First-principles data

r²SCAN+rVV10 run on amorphous SiO2 with 4.1 OH per nm², reaction OH* + CF3COOH → O2CCF3* + H2O (surface group's replacement), 1.45 nm² cell (remark: one patch of a glass that a learned potential made) finished: product-state bond length of the newly formed Si–O bond = 1.68 Å